[PBEsol] cerium titanium germanide (CeTiGe) in P4/nmm, (001) face, t_film = 15.5 Å: electronic density of states near the Fermi level (within about 0.2 eV) = 2.439 states/eV per atom, degree of spin polarisation around EF = 13.74 %, max. atomic spin moment ms = 0.673 Bohr magnetons
[HSE06] TiCo2Al2, (100) film, about 11 Å thick: electronic density of states near the Fermi level (within about 0.2 eV) = 0.281 states/eV per atom, degree of spin polarisation around EF = 40.15 %, max. atomic spin moment ms = 1.773 Bohr magnetons
[vdW-DF-cx] Ta-Mo compound Ta3Mo in Pmma, (100) face, t_film = 4.6 Å: electronic density of states near the Fermi level (within about 0.2 eV) = 1.281 states/eV per atom
[PBEsol] tantalum molybdenum nitride (TaMoN) in P4/nmm, (101) face, t_film = 5.7 Å: electronic density of states near the Fermi level (within about 0.2 eV) = 0.745 states/eV per atom
[r2SCAN+rVV10] PdV2S2Se4 in C2/m, two-dimensional crystal, 2L: electronic density of states near the Fermi level (within about 0.2 eV) = 0.238 states/eV per atom
[PBEsol] palladium platinum antimonide (PdPt2Sb2) in R-3m, (11-20) face, t_film = 8.0 Å: electronic density of states near the Fermi level (within about 0.2 eV) = 0.515 states/eV per atom
[r2SCAN] V3B2 in P4/mbm, (100) surface, 5.7 Å film: electronic density of states near the Fermi level (within about 0.2 eV) = 0.822 states/eV per atom
[optB88-vdW] tantalum zinc gallium carbide (Ta4ZnGaC2) in P-6m2: electronic density of states near the Fermi level (within about 0.2 eV) = 0.352 states/eV per atom
[LDA] calcium nickel phosphide (CaNi2P4) in Fddd, (100) face, t_film = 5.1 Å: electronic density of states near the Fermi level (within about 0.2 eV) = 0.531 states/eV per atom
[PBEsol] Mn3Pt2Ni5 in Pmmm, (110) surface, 8.4 Å film: electronic density of states near the Fermi level (within about 0.2 eV) = 1.265 states/eV per atom, degree of spin polarisation around EF = 0.95 %, max. atomic spin moment ms = 3.660 Bohr magnetons
[rVV10] Sc3Cu in Immm, (010) surface, 9.5 Å film: electronic density of states near the Fermi level (within about 0.2 eV) = 1.913 states/eV per atom
[PBEsol] V-Mo compound V5Mo3 in P4/mmm, (110) face, t_film = 4.3 Å: electronic density of states near the Fermi level (within about 0.2 eV) = 1.653 states/eV per atom
[AM05] Nb-Ni compound Nb3Ni2 in I4/mmm: electronic density of states near the Fermi level (within about 0.2 eV) = 0.957 states/eV per atom
[r2SCAN+rVV10] CrMo2CN2 (11-20) surface in P-6m2, t_film = 7.0 Å: electronic density of states near the Fermi level (within about 0.2 eV) = 0.454 states/eV per atom
[PBEsol] La2CoMnO6 in P21/c, (010) surface, 10.8 Å film: electronic density of states near the Fermi level (within about 0.2 eV) = 0.384 states/eV per atom, degree of spin polarisation around EF = -56.08 %, max. atomic spin moment ms = 2.841 Bohr magnetons
[HSE06] Pd-In-Bi compound Pd6InBi2 in P-62m, (10-10) face, t_film = 6.5 Å: electronic density of states near the Fermi level (within about 0.2 eV) = 0.355 states/eV per atom
[PBEsol] CrCo5, (100) film, about 7 Å thick ({110} on the underlying cubic axes), with Rh for the outermost Co (remark: doubtful): electronic density of states near the Fermi level (within about 0.2 eV) = 1.394 states/eV per atom, degree of spin polarisation around EF = -29.79 %, max. atomic spin moment ms = 1.430 Bohr magnetons
[HSE06] vanadium hafnium niobium carbide (VHfNbC3) in P3m1: electronic density of states near the Fermi level (within about 0.2 eV) = 0.213 states/eV per atom
[PBEsol] Ag2AsS3 (010) surface in Imm2, t_film = 11.4 Å: electronic density of states near the Fermi level (within about 0.2 eV) = 0.351 states/eV per atom
[MS1] Nb-Pt compound Nb2Pt in I4/mcm: electronic density of states near the Fermi level (within about 0.2 eV) = 0.850 states/eV per atom
[r2SCAN] NbNiCuAl in F-43m, (110) surface, 4.2 Å film: electronic density of states near the Fermi level (within about 0.2 eV) = 0.972 states/eV per atom
[r2SCAN] Mg5PdCu4 in P4/mmm, (110) surface, 4.4 Å film: electronic density of states near the Fermi level (within about 0.2 eV) = 0.471 states/eV per atom
[BEEF-vdW] CoCuInBi in Pmc21, (010) surface, 5.5 Å film: electronic density of states near the Fermi level (within about 0.2 eV) = 0.599 states/eV per atom, max. atomic spin moment ms = 0.718 Bohr magnetons
[HSE06] Mn-Fe-Co compound MnFe5Co2 in Cmm2: electronic density of states near the Fermi level (within about 0.2 eV) = 0.372 states/eV per atom, degree of spin polarisation around EF = -43.77 %, max. atomic spin moment ms = 3.508 Bohr magnetons